Computed values

MACE-MPA-0 (machine-learned potential) gives La3K3S3TeSe2 (Cm, No. 8) a compression modulus of 29 GPa.
MACE-MPA-0 (machine-learned potential) predicts that NbHf2TiC2 (Pm, No. 6) has a compression modulus of 156 GPa.
EAM (force field) predicts that Pd5Pt (P-6m2, No. 187) has a compression modulus of 209 GPa.
PET-OMAD-S (machine-learned potential) gives SrLa2Hg3 (P4/mmm) a compression modulus of 47 GPa.